Relaxed structures from a DFT study of the reaction WF5* → WF4* + F* (further dissociation; following WF6 → WF5* + F*; the grafted W is bonded to three Rh of the surface) on bare Rh(111)

They can include metastable forms and reference structures, such as a clean host or a free molecule. Learned potentials proposed many of the starting structures, and made any amorphous part.

A slab (F6Rh64W, net moment 1.1 μB), relaxed in r2SCAN+rVV10 with the first 32 atoms held:
71
Lattice="10.7142 0 0 -5.3571 9.2788 0 0 0 22.5" pbc="T T F"
Rh 0 1.546 6
Rh 2.679 1.546 6
Rh 5.357 1.546 6
Rh 8.036 1.546 6
Rh -1.339 3.866 6
Rh 1.339 3.866 6
Rh 4.018 3.866 6
Rh 6.696 3.866 6
Rh -2.679 6.186 6
Rh 0 6.186 6
Rh 2.679 6.186 6
Rh 5.357 6.186 6
Rh -4.018 8.506 6
Rh -1.339 8.506 6
Rh 1.339 8.506 6
Rh 4.018 8.506 6
Rh 1.339 0.773 8.187
Rh 4.018 0.773 8.187
Rh 6.696 0.773 8.187
Rh 9.375 0.773 8.187
Rh 0 3.093 8.187
Rh 2.679 3.093 8.187
Rh 5.357 3.093 8.187
Rh 8.036 3.093 8.187
Rh -1.339 5.413 8.187
Rh 1.339 5.413 8.187
Rh 4.018 5.413 8.187
Rh 6.696 5.413 8.187
Rh -2.679 7.732 8.187
Rh 0 7.732 8.187
Rh 2.679 7.732 8.187
Rh 5.357 7.732 8.187
Rh 5.363 0.015 10.348
Rh 10.71 0.005 10.333
Rh 1.337 2.32 10.326
Rh 4.027 2.32 10.336
Rh 9.37 2.323 10.336
Rh 2.679 4.643 10.321
Rh 8.035 4.633 10.348
Rh -4.016 6.957 10.326
Rh -1.338 6.958 10.329
Rh 1.341 6.966 10.333
Rh 4.016 6.962 10.334
Rh 2.676 9.276 10.316
Rh 2.68 0.026 10.367
Rh 6.703 2.335 10.375
Rh 0.009 4.62 10.394
Rh 5.332 4.632 10.352
Rh -0.01 1.522 12.486
Rh 2.672 1.512 12.505
Rh 5.347 1.513 12.539
Rh -1.306 3.885 12.534
Rh 1.331 3.886 12.505
Rh 4.029 3.891 12.485
Rh -2.676 6.208 12.483
Rh 0.003 6.207 12.494
Rh 2.683 6.219 12.488
Rh 5.362 6.205 12.481
Rh -4.02 8.497 12.491
Rh -1.34 8.489 12.491
Rh 1.345 8.498 12.485
Rh 4.021 8.511 12.49
Rh 8.052 1.536 12.573
Rh 6.703 3.877 12.623
F 2.673 3.094 14.067
W 7.371 2.582 14.75
F -1.693 3.57 14.813
F 6.455 4.294 14.836
F 5.676 1.76 14.934
F 8.226 0.95 15.16
F 7.434 2.785 16.616

A slab (F6Rh64W, net moment 1.2 μB), relaxed in r2SCAN+rVV10 with the first 32 atoms held:
71
Lattice="10.7142 0 0 -5.3571 9.2788 0 0 0 22.5" pbc="T T F"
Rh 0 1.546 6
Rh 2.679 1.546 6
Rh 5.357 1.546 6
Rh 8.036 1.546 6
Rh -1.339 3.866 6
Rh 1.339 3.866 6
Rh 4.018 3.866 6
Rh 6.696 3.866 6
Rh -2.679 6.186 6
Rh 0 6.186 6
Rh 2.679 6.186 6
Rh 5.357 6.186 6
Rh -4.018 8.506 6
Rh -1.339 8.506 6
Rh 1.339 8.506 6
Rh 4.018 8.506 6
Rh 1.339 0.773 8.187
Rh 4.018 0.773 8.187
Rh 6.696 0.773 8.187
Rh 9.375 0.773 8.187
Rh 0 3.093 8.187
Rh 2.679 3.093 8.187
Rh 5.357 3.093 8.187
Rh 8.036 3.093 8.187
Rh -1.339 5.413 8.187
Rh 1.339 5.413 8.187
Rh 4.018 5.413 8.187
Rh 6.696 5.413 8.187
Rh -2.679 7.732 8.187
Rh 0 7.732 8.187
Rh 2.679 7.732 8.187
Rh 5.357 7.732 8.187
Rh 2.68 0.002 10.328
Rh 5.36 0.013 10.339
Rh 10.71 0.006 10.333
Rh -1.343 2.324 10.337
Rh 1.338 2.322 10.336
Rh 2.68 4.64 10.32
Rh 5.354 4.642 10.318
Rh -1.34 6.958 10.328
Rh 4.016 6.963 10.326
Rh 2.677 9.277 10.315
Rh 4.029 2.343 10.383
Rh 6.707 2.336 10.376
Rh -0.01 4.632 10.354
Rh 8.034 4.63 10.354
Rh 6.677 6.945 10.363
Rh 1.362 6.953 10.367
Rh 0.015 1.536 12.492
Rh 2.669 1.536 12.494
Rh 5.325 1.518 12.536
Rh 4.006 3.845 12.495
Rh -1.3 3.885 12.529
Rh 1.332 3.856 12.487
Rh -2.665 6.213 12.488
Rh -0.003 6.202 12.491
Rh 2.652 6.21 12.502
Rh 5.382 6.214 12.494
Rh -4.01 8.516 12.49
Rh -1.344 8.501 12.485
Rh 1.338 8.51 12.482
Rh 4.02 8.538 12.485
Rh 8.05 1.533 12.577
Rh 6.715 3.863 12.628
F 3.985 5.418 14.052
W 7.45 2.581 14.763
F -1.638 3.597 14.828
F 6.502 4.272 14.828
F 5.773 1.727 14.952
F 8.354 0.978 15.18
F 7.488 2.778 16.63

A slab (F6Rh64W, net moment 1.6 μB), relaxed in r2SCAN+rVV10 with the first 32 atoms held:
71
Lattice="10.7142 0 0 -5.3571 9.2788 0 0 0 22.5" pbc="T T F"
Rh 0 1.546 6
Rh 2.679 1.546 6
Rh 5.357 1.546 6
Rh 8.036 1.546 6
Rh -1.339 3.866 6
Rh 1.339 3.866 6
Rh 4.018 3.866 6
Rh 6.696 3.866 6
Rh -2.679 6.186 6
Rh 0 6.186 6
Rh 2.679 6.186 6
Rh 5.357 6.186 6
Rh -4.018 8.506 6
Rh -1.339 8.506 6
Rh 1.339 8.506 6
Rh 4.018 8.506 6
Rh 1.339 0.773 8.187
Rh 4.018 0.773 8.187
Rh 6.696 0.773 8.187
Rh 9.375 0.773 8.187
Rh 0 3.093 8.187
Rh 2.679 3.093 8.187
Rh 5.357 3.093 8.187
Rh 8.036 3.093 8.187
Rh -1.339 5.413 8.187
Rh 1.339 5.413 8.187
Rh 4.018 5.413 8.187
Rh 6.696 5.413 8.187
Rh -2.679 7.732 8.187
Rh 0 7.732 8.187
Rh 2.679 7.732 8.187
Rh 5.357 7.732 8.187
Rh 0 0.002 10.335
Rh 2.685 0.003 10.334
Rh 5.359 0.011 10.332
Rh 8.031 0.003 10.34
Rh 1.344 2.318 10.339
Rh 6.689 2.315 10.346
Rh -0.005 4.634 10.333
Rh 2.678 4.631 10.325
Rh 5.357 4.633 10.33
Rh -1.338 6.965 10.335
Rh 4.017 6.96 10.323
Rh 4.027 2.336 10.366
Rh 9.358 2.313 10.36
Rh 8.021 4.625 10.36
Rh 6.677 6.947 10.37
Rh 1.357 6.951 10.371
Rh 0.016 1.546 12.495
Rh 2.68 1.534 12.501
Rh 8.063 1.533 12.524
Rh 3.998 3.848 12.487
Rh -1.323 3.877 12.494
Rh 1.318 3.854 12.488
Rh 6.717 3.886 12.52
Rh -2.66 6.2 12.494
Rh -0.008 6.187 12.494
Rh 2.653 6.199 12.505
Rh 5.382 6.216 12.501
Rh -4.005 8.516 12.495
Rh -1.339 8.509 12.499
Rh 1.332 8.491 12.489
Rh 4.031 8.521 12.482
Rh 5.364 1.543 12.721
F 4.019 5.446 14.065
F 7.636 1.338 14.729
F 6.329 3.607 14.71
W 5.746 1.765 15.001
F 5.427 0.019 15.509
F 4.066 2.334 15.504
F 6.391 2.149 16.738

A slab (F6Rh64W, net moment 1.6 μB), relaxed in r2SCAN+rVV10 with the first 32 atoms held:
71
Lattice="10.7142 0 0 -5.3571 9.2788 0 0 0 22.5" pbc="T T F"
Rh 0 1.546 6
Rh 2.679 1.546 6
Rh 5.357 1.546 6
Rh 8.036 1.546 6
Rh -1.339 3.866 6
Rh 1.339 3.866 6
Rh 4.018 3.866 6
Rh 6.696 3.866 6
Rh -2.679 6.186 6
Rh 0 6.186 6
Rh 2.679 6.186 6
Rh 5.357 6.186 6
Rh -4.018 8.506 6
Rh -1.339 8.506 6
Rh 1.339 8.506 6
Rh 4.018 8.506 6
Rh 1.339 0.773 8.187
Rh 4.018 0.773 8.187
Rh 6.696 0.773 8.187
Rh 9.375 0.773 8.187
Rh 0 3.093 8.187
Rh 2.679 3.093 8.187
Rh 5.357 3.093 8.187
Rh 8.036 3.093 8.187
Rh -1.339 5.413 8.187
Rh 1.339 5.413 8.187
Rh 4.018 5.413 8.187
Rh 6.696 5.413 8.187
Rh -2.679 7.732 8.187
Rh 0 7.732 8.187
Rh 2.679 7.732 8.187
Rh 5.357 7.732 8.187
Rh 2.679 0.005 10.339
Rh 5.35 0.004 10.324
Rh 8.036 -0.001 10.323
Rh 1.345 2.324 10.334
Rh 6.69 2.322 10.329
Rh 0.005 4.638 10.335
Rh 2.689 4.635 10.333
Rh 5.35 4.636 10.345
Rh -1.346 6.957 10.333
Rh 4.018 6.955 10.341
Rh -5.356 9.278 10.335
Rh 4.036 2.319 10.366
Rh 9.354 2.309 10.37
Rh 8.016 4.634 10.361
Rh 6.681 6.948 10.361
Rh 1.341 6.978 10.371
Rh 5.332 1.537 12.487
Rh 0.015 1.552 12.495
Rh 2.668 1.554 12.501
Rh 8.074 1.553 12.501
Rh -1.318 3.874 12.494
Rh 1.342 3.864 12.499
Rh 6.723 3.873 12.521
Rh -2.661 6.194 12.495
Rh -0.004 6.177 12.493
Rh 2.662 6.188 12.488
Rh 5.361 6.218 12.524
Rh -4.01 8.519 12.496
Rh -1.36 8.493 12.488
Rh 1.337 8.476 12.505
Rh 4.038 8.51 12.482
Rh 4.018 3.874 12.718
F 6.723 0.757 14.065
F 6.275 3.676 14.707
F 4.975 5.945 14.732
W 4.389 4.098 14.999
F 4.021 2.363 15.5
F 2.722 4.713 15.501
F 5.049 4.443 16.739

A slab (F6Rh64W, net moment 2 μB), relaxed in r2SCAN+rVV10 with the first 32 atoms held:
71
Lattice="10.7142 0 0 -5.3571 9.2788 0 0 0 22.5" pbc="T T F"
Rh 0 1.546 6
Rh 2.679 1.546 6
Rh 5.357 1.546 6
Rh 8.036 1.546 6
Rh -1.339 3.866 6
Rh 1.339 3.866 6
Rh 4.018 3.866 6
Rh 6.696 3.866 6
Rh -2.679 6.186 6
Rh 0 6.186 6
Rh 2.679 6.186 6
Rh 5.357 6.186 6
Rh -4.018 8.506 6
Rh -1.339 8.506 6
Rh 1.339 8.506 6
Rh 4.018 8.506 6
Rh 1.339 0.773 8.187
Rh 4.018 0.773 8.187
Rh 6.696 0.773 8.187
Rh 9.375 0.773 8.187
Rh 0 3.093 8.187
Rh 2.679 3.093 8.187
Rh 5.357 3.093 8.187
Rh 8.036 3.093 8.187
Rh -1.339 5.413 8.187
Rh 1.339 5.413 8.187
Rh 4.018 5.413 8.187
Rh 6.696 5.413 8.187
Rh -2.679 7.732 8.187
Rh 0 7.732 8.187
Rh 2.679 7.732 8.187
Rh 5.357 7.732 8.187
Rh -0.001 0 10.33
Rh 2.681 0.006 10.337
Rh 5.35 0.006 10.327
Rh 8.035 0 10.32
Rh 1.344 2.325 10.333
Rh 6.69 2.324 10.328
Rh 0.009 4.638 10.326
Rh 2.689 4.634 10.345
Rh 8.024 4.638 10.333
Rh -1.341 6.96 10.325
Rh 4.016 6.957 10.33
Rh 4.037 2.322 10.378
Rh 9.351 2.334 10.409
Rh 5.347 4.634 10.351
Rh -4.004 6.941 10.373
Rh 1.32 6.967 10.414
Rh 0.012 1.538 12.497
Rh 2.658 1.534 12.499
Rh 5.338 1.543 12.498
Rh 8.065 1.548 12.511
Rh -1.333 3.843 12.509
Rh 1.346 3.852 12.492
Rh 6.699 3.875 12.496
Rh -2.706 6.208 12.505
Rh 0.019 6.195 12.51
Rh 2.683 6.198 12.499
Rh 5.354 6.21 12.5
Rh -4.026 8.516 12.496
Rh -1.363 8.516 12.484
Rh 1.347 8.487 12.51
Rh 4.042 8.498 12.483
Rh 4.005 3.87 12.715
F 6.751 0.735 14.079
F -1.31 5.399 14.073
W 4.192 3.903 14.957
F 6.021 3.68 15.26
F 4.482 5.678 15.423
F 4.011 2.148 15.514
F 2.466 4.152 15.581

A slab (F6Rh64W, net moment 2 μB), relaxed in r2SCAN+rVV10 with the first 32 atoms held:
71
Lattice="10.7142 0 0 -5.3571 9.2788 0 0 0 22.5" pbc="T T F"
Rh 0 1.546 6
Rh 2.679 1.546 6
Rh 5.357 1.546 6
Rh 8.036 1.546 6
Rh -1.339 3.866 6
Rh 1.339 3.866 6
Rh 4.018 3.866 6
Rh 6.696 3.866 6
Rh -2.679 6.186 6
Rh 0 6.186 6
Rh 2.679 6.186 6
Rh 5.357 6.186 6
Rh -4.018 8.506 6
Rh -1.339 8.506 6
Rh 1.339 8.506 6
Rh 4.018 8.506 6
Rh 1.339 0.773 8.187
Rh 4.018 0.773 8.187
Rh 6.696 0.773 8.187
Rh 9.375 0.773 8.187
Rh 0 3.093 8.187
Rh 2.679 3.093 8.187
Rh 5.357 3.093 8.187
Rh 8.036 3.093 8.187
Rh -1.339 5.413 8.187
Rh 1.339 5.413 8.187
Rh 4.018 5.413 8.187
Rh 6.696 5.413 8.187
Rh -2.679 7.732 8.187
Rh 0 7.732 8.187
Rh 2.679 7.732 8.187
Rh 5.357 7.732 8.187
Rh 5.355 0.001 10.325
Rh 1.339 2.32 10.33
Rh 6.692 2.33 10.333
Rh 0 4.639 10.32
Rh 2.681 4.641 10.33
Rh 8.03 4.643 10.328
Rh -1.347 6.962 10.326
Rh 4.028 6.952 10.344
Rh -2.683 9.273 10.337
Rh 2.685 9.272 10.326
Rh 5.355 9.271 10.333
Rh 4.041 2.317 10.375
Rh 9.351 2.333 10.408
Rh 5.358 4.65 10.351
Rh 6.704 6.94 10.378
Rh 1.323 6.972 10.414
Rh 0.013 1.538 12.497
Rh 2.665 1.547 12.497
Rh 5.325 1.558 12.505
Rh 8.059 1.553 12.509
Rh -1.324 3.839 12.509
Rh 1.357 3.849 12.482
Rh 3.993 3.855 12.502
Rh 6.693 3.858 12.498
Rh -2.684 6.205 12.497
Rh 0.02 6.189 12.509
Rh 2.671 6.177 12.499
Rh -4.018 8.53 12.499
Rh -1.36 8.52 12.483
Rh 1.341 8.484 12.51
Rh 4.034 8.505 12.492
Rh 5.347 6.198 12.715
F 6.717 0.762 14.073
F -1.278 5.386 14.078
W 5.452 5.939 14.948
F 6.615 4.496 15.196
F 4.11 4.724 15.38
F -3.863 7.008 15.516
F 4.331 7.234 15.645

A slab (F6Rh64W, net moment 2 μB), relaxed in r2SCAN+rVV10 with the first 32 atoms held:
71
Lattice="10.7142 0 0 -5.3571 9.2788 0 0 0 22.5" pbc="T T F"
Rh 0 1.546 6
Rh 2.679 1.546 6
Rh 5.357 1.546 6
Rh 8.036 1.546 6
Rh -1.339 3.866 6
Rh 1.339 3.866 6
Rh 4.018 3.866 6
Rh 6.696 3.866 6
Rh -2.679 6.186 6
Rh 0 6.186 6
Rh 2.679 6.186 6
Rh 5.357 6.186 6
Rh -4.018 8.506 6
Rh -1.339 8.506 6
Rh 1.339 8.506 6
Rh 4.018 8.506 6
Rh 1.339 0.773 8.187
Rh 4.018 0.773 8.187
Rh 6.696 0.773 8.187
Rh 9.375 0.773 8.187
Rh 0 3.093 8.187
Rh 2.679 3.093 8.187
Rh 5.357 3.093 8.187
Rh 8.036 3.093 8.187
Rh -1.339 5.413 8.187
Rh 1.339 5.413 8.187
Rh 4.018 5.413 8.187
Rh 6.696 5.413 8.187
Rh -2.679 7.732 8.187
Rh 0 7.732 8.187
Rh 2.679 7.732 8.187
Rh 5.357 7.732 8.187
Rh 2.683 0.004 10.328
Rh 5.352 0.004 10.327
Rh 1.344 2.325 10.324
Rh 6.692 2.323 10.322
Rh 0.01 4.637 10.335
Rh 2.69 4.631 10.345
Rh 5.349 4.633 10.345
Rh 8.025 4.637 10.337
Rh -1.339 6.96 10.333
Rh 4.017 6.954 10.336
Rh 2.679 9.276 10.327
Rh 5.357 9.276 10.327
Rh 4.018 2.307 10.414
Rh 9.375 2.293 10.409
Rh -4.024 6.976 10.377
Rh 1.344 6.976 10.374
Rh 2.685 1.546 12.504
Rh 5.35 1.543 12.501
Rh -0.02 1.562 12.511
Rh 8.057 1.561 12.511
Rh -1.338 3.882 12.497
Rh 1.323 3.892 12.496
Rh 6.72 3.89 12.497
Rh -2.669 6.178 12.497
Rh -0.008 6.177 12.496
Rh 2.671 6.193 12.498
Rh 5.363 6.196 12.502
Rh -4.019 8.472 12.507
Rh -1.34 8.476 12.485
Rh 1.34 8.471 12.505
Rh 4.018 8.485 12.484
Rh 4.014 3.871 12.713
F 1.32 0.791 14.076
F 6.712 0.79 14.075
W 4.145 3.926 14.961
F 5.952 3.668 15.328
F 4.459 5.7 15.421
F 3.907 2.177 15.509
F 2.406 4.219 15.536

A slab (F6Rh64W, net moment 2 μB), relaxed in r2SCAN+rVV10 with the first 32 atoms held:
71
Lattice="10.7142 0 0 -5.3571 9.2788 0 0 0 22.5" pbc="T T F"
Rh 0 1.546 6
Rh 2.679 1.546 6
Rh 5.357 1.546 6
Rh 8.036 1.546 6
Rh -1.339 3.866 6
Rh 1.339 3.866 6
Rh 4.018 3.866 6
Rh 6.696 3.866 6
Rh -2.679 6.186 6
Rh 0 6.186 6
Rh 2.679 6.186 6
Rh 5.357 6.186 6
Rh -4.018 8.506 6
Rh -1.339 8.506 6
Rh 1.339 8.506 6
Rh 4.018 8.506 6
Rh 1.339 0.773 8.187
Rh 4.018 0.773 8.187
Rh 6.696 0.773 8.187
Rh 9.375 0.773 8.187
Rh 0 3.093 8.187
Rh 2.679 3.093 8.187
Rh 5.357 3.093 8.187
Rh 8.036 3.093 8.187
Rh -1.339 5.413 8.187
Rh 1.339 5.413 8.187
Rh 4.018 5.413 8.187
Rh 6.696 5.413 8.187
Rh -2.679 7.732 8.187
Rh 0 7.732 8.187
Rh 2.679 7.732 8.187
Rh 5.357 7.732 8.187
Rh 2.683 0.004 10.328
Rh 5.352 0.004 10.327
Rh 1.345 2.324 10.324
Rh 6.692 2.324 10.323
Rh 0.01 4.637 10.335
Rh 2.69 4.632 10.345
Rh 5.347 4.633 10.346
Rh 8.025 4.637 10.336
Rh -1.339 6.959 10.333
Rh 4.018 6.955 10.335
Rh 2.679 9.277 10.327
Rh 5.357 9.277 10.327
Rh 4.018 2.307 10.415
Rh 9.375 2.293 10.41
Rh -4.023 6.976 10.376
Rh 1.344 6.976 10.375
Rh 2.684 1.544 12.504
Rh 5.351 1.542 12.502
Rh -0.02 1.563 12.511
Rh 8.057 1.561 12.511
Rh -1.339 3.882 12.498
Rh 1.322 3.892 12.494
Rh 6.718 3.891 12.496
Rh -2.669 6.178 12.497
Rh -0.008 6.177 12.497
Rh 2.672 6.193 12.5
Rh 5.363 6.196 12.502
Rh -4.018 8.472 12.507
Rh -1.339 8.476 12.484
Rh 1.34 8.472 12.506
Rh 4.018 8.485 12.484
Rh 4.015 3.872 12.714
F 1.324 0.792 14.078
F 6.713 0.792 14.077
W 4.106 3.905 14.963
F 5.924 3.802 15.353
F 4.018 2.138 15.499
F 2.335 4.031 15.502
F 4.247 5.689 15.46
